Computed values

amorphous Hf66Ta21Si13 oxide by r²SCAN+rVV10 (remark: a learned potential made the glass; this method failed its lab check; its conductivities tend to be low) => Allen–Feldman thermal conductivity κ_AF at T = 100 K 0.361 W m-1 K-1, Allen–Feldman thermal conductivity κ_AF at T = 150 K 0.488 W m-1 K-1, Allen–Feldman thermal conductivity κ_AF at T = 200 K 0.585 W m-1 K-1, Allen–Feldman thermal conductivity κ_AF at T = 250 K 0.657 W m-1 K-1, Allen–Feldman thermal conductivity κ_AF at T = 400 K 0.780 W m-1 K-1, Allen–Feldman thermal conductivity κ_AF at T = 500 K 0.820 W m-1 K-1
a-Al–La–Si–O (33.1 at.% Al, 3.1 at.% La, 3.1 at.% Si and 60.6 at.% O) by r²SCAN+rVV10 (remark: a learned potential made the glass; this method failed its lab check; its conductivities tend to be low) => Allen–Feldman thermal conductivity κ_AF at T = 100 K 0.487 W m-1 K-1, Allen–Feldman thermal conductivity κ_AF at T = 150 K 0.766 W m-1 K-1, Allen–Feldman thermal conductivity κ_AF at T = 200 K 0.980 W m-1 K-1, Allen–Feldman thermal conductivity κ_AF at T = 250 K 1.14 W m-1 K-1, Allen–Feldman thermal conductivity κ_AF at T = 400 K 1.41 W m-1 K-1, Allen–Feldman thermal conductivity κ_AF at T = 500 K 1.49 W m-1 K-1
a-GeAsTe (atomic ratio Ge:As:Te = 29:22:49) by r²SCAN+rVV10 (remark: a learned potential made the glass; this method failed its lab check; its conductivities tend to be low) => Allen–Feldman thermal conductivity κ_AF at T = 100 K 0.132 W m-1 K-1, Allen–Feldman thermal conductivity κ_AF at T = 150 K 0.138 W m-1 K-1, Allen–Feldman thermal conductivity κ_AF at T = 200 K 0.140 W m-1 K-1, Allen–Feldman thermal conductivity κ_AF at T = 250 K 0.141 W m-1 K-1, Allen–Feldman thermal conductivity κ_AF at T = 400 K 0.142 W m-1 K-1, Allen–Feldman thermal conductivity κ_AF at T = 500 K 0.143 W m-1 K-1
a-In–Si–Mg–O (22.8 at.% In, 9.8 at.% Si, 6.7 at.% Mg and 60.6 at.% O) by r²SCAN+rVV10 (remark: a learned potential made the glass; this method failed its lab check; its conductivities tend to be low) => Allen–Feldman thermal conductivity κ_AF at T = 600 K 0.801 W m-1 K-1
amorphous In88Ga6Si6 oxide by r²SCAN+rVV10 (remark: a learned potential made the glass; this method failed its lab check; its conductivities tend to be low) => Allen–Feldman thermal conductivity κ_AF at T = 600 K 0.853 W m-1 K-1
a-SnSbSe (atomic ratio Sn:Sb:Se = 5:17:78) by r²SCAN+rVV10 (remark: a learned potential made the glass; this method failed its lab check; its conductivities tend to be low) => Allen–Feldman thermal conductivity κ_AF at T = 100 K 0.128 W m-1 K-1, Allen–Feldman thermal conductivity κ_AF at T = 150 K 0.134 W m-1 K-1, Allen–Feldman thermal conductivity κ_AF at T = 200 K 0.137 W m-1 K-1, Allen–Feldman thermal conductivity κ_AF at T = 250 K 0.138 W m-1 K-1, Allen–Feldman thermal conductivity κ_AF at T = 400 K 0.140 W m-1 K-1, Allen–Feldman thermal conductivity κ_AF at T = 500 K 0.140 W m-1 K-1
a-GeAsTeSe (atomic ratio Ge:As:Te:Se = 11:11:16:62) by r²SCAN+rVV10 (remark: a learned potential made the glass; this method failed its lab check; its conductivities tend to be low) => Allen–Feldman thermal conductivity κ_AF at T = 600 K 0.138 W m-1 K-1
a-Zn–Sn–O (25 at.% Zn, 16.7 at.% Sn and 58.3 at.% O) by r²SCAN+rVV10 (remark: a learned potential made the glass; this method failed its lab check; its conductivities tend to be low) => Allen–Feldman thermal conductivity κ_AF at T = 600 K 0.934 W m-1 K-1
a-Si–Al–O–N (27.2 at.% Si, 12.2 at.% Al, 36.4 at.% O and 24.2 at.% N) by r²SCAN+rVV10 (remark: a learned potential made the glass; this method failed its lab check; its conductivities tend to be low) => Allen–Feldman thermal conductivity κ_AF at T = 600 K 1.53 W m-1 K-1
amorphous Si90Ba10 oxynitride with 55% N by r²SCAN+rVV10 (remark: a learned potential made the glass; this method failed its lab check; its conductivities tend to be low) => Allen–Feldman thermal conductivity κ_AF at T = 600 K 1.24 W m-1 K-1
a-Zr–Ta–O (20.5 at.% Zr, 11 at.% Ta and 68.5 at.% O) by r²SCAN+rVV10 (remark: a learned potential made the glass; this method failed its lab check; its conductivities tend to be low) => Allen–Feldman thermal conductivity κ_AF at T = 600 K 1.06 W m-1 K-1
a-GeSbTe (atomic ratio Ge:Sb:Te = 40:14:46) by r²SCAN+rVV10 (remark: a learned potential made the glass; this method failed its lab check; its conductivities tend to be low) => Allen–Feldman thermal conductivity κ_AF at T = 600 K 0.167 W m-1 K-1
amorphous Zn40Al31Ga29 oxide by r²SCAN+rVV10 (remark: a learned potential made the glass; this method failed its lab check; its conductivities tend to be low) => Allen–Feldman thermal conductivity κ_AF at T = 100 K 0.434 W m-1 K-1, Allen–Feldman thermal conductivity κ_AF at T = 150 K 0.584 W m-1 K-1, Allen–Feldman thermal conductivity κ_AF at T = 200 K 0.687 W m-1 K-1, Allen–Feldman thermal conductivity κ_AF at T = 250 K 0.760 W m-1 K-1, Allen–Feldman thermal conductivity κ_AF at T = 400 K 0.878 W m-1 K-1, Allen–Feldman thermal conductivity κ_AF at T = 500 K 0.915 W m-1 K-1
amorphous Sb45Ge18S31Se6 by r²SCAN+rVV10 (remark: a learned potential made the glass; this method failed its lab check; its conductivities tend to be low) => Allen–Feldman thermal conductivity κ_AF at T = 100 K 0.142 W m-1 K-1, Allen–Feldman thermal conductivity κ_AF at T = 150 K 0.151 W m-1 K-1, Allen–Feldman thermal conductivity κ_AF at T = 200 K 0.155 W m-1 K-1, Allen–Feldman thermal conductivity κ_AF at T = 250 K 0.157 W m-1 K-1, Allen–Feldman thermal conductivity κ_AF at T = 400 K 0.160 W m-1 K-1, Allen–Feldman thermal conductivity κ_AF at T = 500 K 0.160 W m-1 K-1
a-Zr–Ti–Ta–Lu–O (14.7 at.% Zr, 8.8 at.% Ti, 6.8 at.% Ta, 2.3 at.% Lu and 67.4 at.% O) by r²SCAN+rVV10 (remark: a learned potential made the glass; this method failed its lab check; its conductivities tend to be low) => Allen–Feldman thermal conductivity κ_AF at T = 100 K 0.443 W m-1 K-1, Allen–Feldman thermal conductivity κ_AF at T = 150 K 0.635 W m-1 K-1, Allen–Feldman thermal conductivity κ_AF at T = 200 K 0.778 W m-1 K-1, Allen–Feldman thermal conductivity κ_AF at T = 250 K 0.880 W m-1 K-1, Allen–Feldman thermal conductivity κ_AF at T = 400 K 1.05 W m-1 K-1, Allen–Feldman thermal conductivity κ_AF at T = 500 K 1.10 W m-1 K-1
a-In–Ga–Zn–O (30.8 at.% In, 7.3 at.% Ga, 2.4 at.% Zn and 59.5 at.% O) by r²SCAN+rVV10 (remark: a learned potential made the glass; this method failed its lab check; its conductivities tend to be low) => Allen–Feldman thermal conductivity κ_AF at T = 100 K 0.447 W m-1 K-1, Allen–Feldman thermal conductivity κ_AF at T = 150 K 0.579 W m-1 K-1, Allen–Feldman thermal conductivity κ_AF at T = 200 K 0.668 W m-1 K-1, Allen–Feldman thermal conductivity κ_AF at T = 250 K 0.730 W m-1 K-1, Allen–Feldman thermal conductivity κ_AF at T = 400 K 0.822 W m-1 K-1, Allen–Feldman thermal conductivity κ_AF at T = 500 K 0.850 W m-1 K-1
a-Si–Y–O–N (27.8 at.% Si, 11.4 at.% Y, 37.1 at.% O and 23.7 at.% N) by r²SCAN+rVV10 (remark: a learned potential made the glass; this method failed its lab check; its conductivities tend to be low) => Allen–Feldman thermal conductivity κ_AF at T = 600 K 1.01 W m-1 K-1
a-GaAsSe (atomic ratio Ga:As:Se = 17:50:33) by r²SCAN+rVV10 (remark: a learned potential made the glass; this method failed its lab check; its conductivities tend to be low) => Allen–Feldman thermal conductivity κ_AF at T = 600 K 0.188 W m-1 K-1
a-GeSbTe (atomic ratio Ge:Sb:Te = 38:22:40) by r²SCAN+rVV10 (remark: a learned potential made the glass; this method failed its lab check; its conductivities tend to be low) => Allen–Feldman thermal conductivity κ_AF at T = 100 K 0.148 W m-1 K-1, Allen–Feldman thermal conductivity κ_AF at T = 150 K 0.154 W m-1 K-1, Allen–Feldman thermal conductivity κ_AF at T = 200 K 0.157 W m-1 K-1, Allen–Feldman thermal conductivity κ_AF at T = 250 K 0.158 W m-1 K-1, Allen–Feldman thermal conductivity κ_AF at T = 400 K 0.159 W m-1 K-1, Allen–Feldman thermal conductivity κ_AF at T = 500 K 0.160 W m-1 K-1
a-La–Ti–Si–O (13.9 at.% La, 13.2 at.% Ti, 8.6 at.% Si and 64.3 at.% O) by r²SCAN+rVV10 (remark: a learned potential made the glass; this method failed its lab check; its conductivities tend to be low) => Allen–Feldman thermal conductivity κ_AF at T = 100 K 0.385 W m-1 K-1, Allen–Feldman thermal conductivity κ_AF at T = 150 K 0.526 W m-1 K-1, Allen–Feldman thermal conductivity κ_AF at T = 200 K 0.624 W m-1 K-1, Allen–Feldman thermal conductivity κ_AF at T = 250 K 0.694 W m-1 K-1, Allen–Feldman thermal conductivity κ_AF at T = 400 K 0.808 W m-1 K-1, Allen–Feldman thermal conductivity κ_AF at T = 500 K 0.845 W m-1 K-1
a-Si–Ca–O–N (31.1 at.% Si, 12.7 at.% Ca, 19.1 at.% O and 37.1 at.% N) by r²SCAN+rVV10 (remark: a learned potential made the glass; this method failed its lab check; its conductivities tend to be low) => Allen–Feldman thermal conductivity κ_AF at T = 100 K 0.433 W m-1 K-1, Allen–Feldman thermal conductivity κ_AF at T = 150 K 0.642 W m-1 K-1, Allen–Feldman thermal conductivity κ_AF at T = 200 K 0.794 W m-1 K-1, Allen–Feldman thermal conductivity κ_AF at T = 250 K 0.904 W m-1 K-1, Allen–Feldman thermal conductivity κ_AF at T = 400 K 1.10 W m-1 K-1, Allen–Feldman thermal conductivity κ_AF at T = 500 K 1.16 W m-1 K-1
a-Al–Hf–O (26.8 at.% Al, 11 at.% Hf and 62.2 at.% O) by r²SCAN+rVV10 (remark: a learned potential made the glass; this method failed its lab check; its conductivities tend to be low) => Allen–Feldman thermal conductivity κ_AF at T = 600 K 1.28 W m-1 K-1
a-Zn–In–Ga–O (29.9 at.% Zn, 11.5 at.% In, 4.6 at.% Ga and 54 at.% O) by r²SCAN+rVV10 (remark: a learned potential made the glass; this method failed its lab check; its conductivities tend to be low) => Allen–Feldman thermal conductivity κ_AF at T = 600 K 0.858 W m-1 K-1
a-Hf–W–La–O (17 at.% Hf, 11.3 at.% W, 1.5 at.% La and 70.2 at.% O) by r²SCAN+rVV10 (remark: a learned potential made the glass; this method failed its lab check; its conductivities tend to be low) => Allen–Feldman thermal conductivity κ_AF at T = 600 K 0.685 W m-1 K-1
a-Hf–Ti–Al–O (25.8 at.% Hf, 4.4 at.% Ti, 3.7 at.% Al and 66 at.% O) by r²SCAN+rVV10 (remark: a learned potential made the glass; this method failed its lab check; its conductivities tend to be low) => Allen–Feldman thermal conductivity κ_AF at T = 600 K 1.04 W m-1 K-1
a-Sn–Zr–Zn–O (21.8 at.% Sn, 10.2 at.% Zr, 2 at.% Zn and 66 at.% O) by r²SCAN+rVV10 (remark: a learned potential made the glass; this method failed its lab check; its conductivities tend to be low) => Allen–Feldman thermal conductivity κ_AF at T = 100 K 0.435 W m-1 K-1, Allen–Feldman thermal conductivity κ_AF at T = 150 K 0.599 W m-1 K-1, Allen–Feldman thermal conductivity κ_AF at T = 200 K 0.717 W m-1 K-1, Allen–Feldman thermal conductivity κ_AF at T = 250 K 0.800 W m-1 K-1, Allen–Feldman thermal conductivity κ_AF at T = 400 K 0.933 W m-1 K-1, Allen–Feldman thermal conductivity κ_AF at T = 500 K 0.973 W m-1 K-1
amorphous Ta53Si21Al13Ti13 oxide by r²SCAN+rVV10 (remark: a learned potential made the glass; this method failed its lab check; its conductivities tend to be low) => Allen–Feldman thermal conductivity κ_AF at T = 600 K 0.833 W m-1 K-1
a-Zr–Ta–Ti–O (18.2 at.% Zr, 11.3 at.% Ta, 1.9 at.% Ti and 68.6 at.% O) by r²SCAN+rVV10 (remark: a learned potential made the glass; this method failed its lab check; its conductivities tend to be low) => Allen–Feldman thermal conductivity κ_AF at T = 100 K 0.422 W m-1 K-1, Allen–Feldman thermal conductivity κ_AF at T = 150 K 0.596 W m-1 K-1, Allen–Feldman thermal conductivity κ_AF at T = 200 K 0.724 W m-1 K-1, Allen–Feldman thermal conductivity κ_AF at T = 250 K 0.816 W m-1 K-1, Allen–Feldman thermal conductivity κ_AF at T = 400 K 0.968 W m-1 K-1, Allen–Feldman thermal conductivity κ_AF at T = 500 K 1.02 W m-1 K-1
a-GeTeSe (atomic ratio Ge:Te:Se = 31:6:63) by r²SCAN+rVV10 (remark: a learned potential made the glass; this method failed its lab check; its conductivities tend to be low) => Allen–Feldman thermal conductivity κ_AF at T = 100 K 0.124 W m-1 K-1, Allen–Feldman thermal conductivity κ_AF at T = 150 K 0.133 W m-1 K-1, Allen–Feldman thermal conductivity κ_AF at T = 200 K 0.137 W m-1 K-1, Allen–Feldman thermal conductivity κ_AF at T = 250 K 0.139 W m-1 K-1, Allen–Feldman thermal conductivity κ_AF at T = 400 K 0.142 W m-1 K-1, Allen–Feldman thermal conductivity κ_AF at T = 500 K 0.143 W m-1 K-1
a-Si–Y–Al–O (20.5 at.% Si, 9.7 at.% Y, 5.7 at.% Al and 64.1 at.% O) by r²SCAN+rVV10 (remark: a learned potential made the glass; this method failed its lab check; its conductivities tend to be low) => Allen–Feldman thermal conductivity κ_AF at T = 600 K 0.964 W m-1 K-1
a-Si–Ge–O (18.7 at.% Si, 14.7 at.% Ge and 66.7 at.% O) by r²SCAN+rVV10 (remark: a learned potential made the glass; the cells have voids; this method failed its lab check; its conductivities tend to be low) => Allen–Feldman thermal conductivity κ_AF at T = 100 K 0.418 W m-1 K-1, Allen–Feldman thermal conductivity κ_AF at T = 150 K 0.537 W m-1 K-1, Allen–Feldman thermal conductivity κ_AF at T = 200 K 0.610 W m-1 K-1, Allen–Feldman thermal conductivity κ_AF at T = 250 K 0.660 W m-1 K-1, Allen–Feldman thermal conductivity κ_AF at T = 400 K 0.746 W m-1 K-1, Allen–Feldman thermal conductivity κ_AF at T = 500 K 0.778 W m-1 K-1
a-GaSbTe (atomic ratio Ga:Sb:Te = 8:48:44) by r²SCAN+rVV10 (remark: a learned potential made the glass; this method failed its lab check; its conductivities tend to be low) => Allen–Feldman thermal conductivity κ_AF at T = 100 K 0.142 W m-1 K-1, Allen–Feldman thermal conductivity κ_AF at T = 150 K 0.148 W m-1 K-1, Allen–Feldman thermal conductivity κ_AF at T = 200 K 0.150 W m-1 K-1, Allen–Feldman thermal conductivity κ_AF at T = 250 K 0.151 W m-1 K-1, Allen–Feldman thermal conductivity κ_AF at T = 400 K 0.152 W m-1 K-1, Allen–Feldman thermal conductivity κ_AF at T = 500 K 0.152 W m-1 K-1